Calculated properties

crystal  system  functional  remark  out-of-plane IR intensity per cell [km/mol]
amorphous SiO2 with 4.1 OH per nm²  band of the antisymmetric Si-O stretch of O bonded to two Si (one mode per cell) at the reacting site after the step O-H* + SiMe3(NEt2) → O-SiMe2(NEt2)* + CH4, 1.5 nm² cell  rev-vdW-DF2  not checked against measurements; one small patch, and a learned potential made the glass; the product may have lower forms  210
clean Si(001)-(2×1) surface  band of the wag of GeH2 bonded to Ge (one mode per cell) at the reacting site after the step Ge2H6(g) → Ge2H5* + H* (at neighbouring atoms of two dimers in one row (bare Si and bare Ge)), cell area 2.4 nm²  r²SCAN+rVV10  not checked against measurements; the product may have lower forms  18